Simulation summary

With DFT (r2SCAN), we obtain for La3RhGa (space group C2/m) a shortest La–Rh bond length of 2.79 Å and a nearest-neighbour Ga–Ga distance of 2.94 Å. With DFT (r2SCAN), we obtain for Co2VTi3 (space group P4/mmm) a shortest Ti–Co bond length of 2.58 Å and a shortest Ti–V bond length of 2.68 Å. With DFT (r2SCAN), we obtain for AlGa2AgY (space group I-4m2) a nearest-neighbour Ga–Ga distance of 2.40 Å, a shortest Ag–Ga bond length of 2.60 Å, a shortest Ga–Al bond length of 2.60 Å and a shortest Y–Ga bond length of 3.16 Å. Calculations on PdCs2ClF3 (space group Amm2) with DFT (r2SCAN) yield a shortest Pd–F bond length of 1.97 Å, a shortest Pd–Cl bond length of 2.28 Å and a shortest Cs–F bond length of 3.03 Å. Calculations on Zr2C (space group P42/mnm) with DFT (r2SCAN) yield a shortest Zr–C bond length of 2.32 Å. With r2SCAN+rVV10, we obtain for Bi2Mg2Sr (space group C2/m) a shortest Mg–Bi bond length of 2.93 Å and a shortest Sr–Bi bond length of 3.36 Å. Calculations on PuPaO4 (space group R-3m) with DFT (r2SCAN) yield a shortest Pa–O bond length of 2.19 Å and a shortest Pu–O bond length of 2.43 Å. Calculations on AuMg2Y (space group F-43m) with DFT (r2SCAN) yield a nearest-neighbour Mg–Mg distance of 3.03 Å, a shortest Y–Au bond length of 3.03 Å and a shortest Y–Mg bond length of 3.03 Å. Calculations on C7H6N4O4 (space group P-1) with r2SCAN+rVV10 yield a shortest H–N bond length of 1.01 Å, a shortest C–H bond length of 1.08 Å, a shortest O–N bond length of 1.23 Å, a nearest-neighbour N–N distance of 1.30 Å and a nearest-neighbour C–C distance of 1.37 Å. With DFT (r2SCAN), we obtain for Ni4CaP3 (space group P4/mmm) a shortest Ni–P bond length of 2.24 Å and a shortest Ca–P bond length of 2.94 Å. With DFT (r2SCAN), we obtain for Al2AuTi2 (space group P4/mbm) a shortest Au–Al bond length of 2.48 Å and a shortest Ti–Al bond length of 2.73 Å. With r2SCAN+rVV10, we obtain for RhBa6Te2I3 (space group C2/m) a shortest Ba–Rh bond length of 2.99 Å, a shortest Ba–Te bond length of 3.44 Å and a shortest Ba–I bond length of 3.55 Å. With r2SCAN+rVV10, we obtain for Al2SrTe4 (space group I4/m) a shortest Al–Te bond length of 2.63 Å and a shortest Sr–Te bond length of 3.35 Å. Calculations on CaRh2Sn4 (space group Pnma) with DFT (r2SCAN) yield a shortest Rh–Sn bond length of 2.71 Å and a shortest Ca–Sn bond length of 3.14 Å. Calculations on Pt2AcLiSi2 (space group P-3m1) with DFT (r2SCAN) yield a shortest Pt–Si bond length of 2.44 Å, a shortest Li–Pt bond length of 2.64 Å and a shortest Ac–Si bond length of 3.26 Å. With r2SCAN+U, we obtain for Cu2Rb3F6 (space group I4/mmm) a shortest Cu–F bond length of 2.04 Å and a shortest Rb–F bond length of 2.81 Å. With r2SCAN+U, we obtain for Fe10O11 (space group P-1) a shortest Fe–O bond length of 1.98 Å. With r2SCAN+U, we obtain for MnP4O12 (space group C2/c) a shortest P–O bond length of 1.44 Å and a shortest Mn–O bond length of 1.84 Å. Calculations on Pt3Mg2Ge (space group P63/mmc) with DFT (r2SCAN) yield a shortest Pt–Ge bond length of 2.53 Å and a shortest Mg–Pt bond length of 2.88 Å. Calculations on Au2PdSr5 (space group I4/mcm) with DFT (r2SCAN) yield a nearest-neighbour Au–Au distance of 2.85 Å, a shortest Sr–Au bond length of 3.24 Å and a shortest Sr–Pd bond length of 3.45 Å. Calculations on Fe21Ta2B6 (space group Fm-3m) with DFT (r2SCAN) yield a shortest Fe–B bond length of 2.11 Å, a nearest-neighbour Fe–Fe distance of 2.36 Å and a shortest Ta–Fe bond length of 2.50 Å. With DFT (r2SCAN), we obtain for Au2YCa (space group P4/mmm) a shortest Ca–Au bond length of 3.11 Å and a shortest Y–Au bond length of 3.11 Å. Calculations on C5H3Ag2N2O5V (space group P-1) with r2SCAN+rVV10 yield a shortest C–H bond length of 1.08 Å, a shortest C–O bond length of 1.25 Å, a shortest C–N bond length of 1.33 Å, a shortest V–O bond length of 1.61 Å, a shortest Ag–N bond length of 2.26 Å and a shortest Ag–O bond length of 2.26 Å. With DFT (r2SCAN), we obtain for TlLiNaSb (space group F-43m) a shortest Li–Tl bond length of 3.17 Å, a shortest Na–Sb bond length of 3.17 Å and a shortest Na–Tl bond length of 3.17 Å. With DFT (r2SCAN), we obtain for Na2Zn2TeO6 (space group C2/m) a shortest Te–O bond length of 1.94 Å, a shortest Zn–O bond length of 2.09 Å and a shortest Na–O bond length of 2.39 Å. Calculations on Cu4Ca2GeP3 (space group P-4m2) with DFT (r2SCAN) yield a shortest Cu–P bond length of 2.28 Å, a shortest Cu–Ge bond length of 2.44 Å and a shortest Ca–P bond length of 3.01 Å. With r2SCAN+U, we obtain for V2MgK3F9 (space group P-3m1) a shortest Mg–F bond length of 1.98 Å, a shortest V–F bond length of 2.07 Å and a shortest K–F bond length of 2.88 Å. With DFT (r2SCAN), we obtain for LiB2AsO6 (space group R-3) a shortest B–O bond length of 1.38 Å, a shortest As–O bond length of 1.83 Å and a shortest Li–O bond length of 2.18 Å. Calculations on Ti3S4 (space group Cmmm) with DFT (r2SCAN) yield a shortest Ti–S bond length of 2.43 Å. With r2SCAN+rVV10, we obtain for PaBa2Sb3 (space group C2/m) a shortest Pa–Sb bond length of 3.09 Å and a shortest Ba–Sb bond length of 3.36 Å. Calculations on MnFe2NiN (space group P4/mmm) with DFT (r2SCAN) yield a shortest Fe–N bond length of 1.88 Å, a shortest Mn–N bond length of 1.96 Å and a shortest Mn–Ni bond length of 2.66 Å. With DFT (r2SCAN), we obtain for ZrTi5N4 (space group C2/m) a shortest Ti–N bond length of 2.03 Å and a shortest Zr–N bond length of 2.19 Å.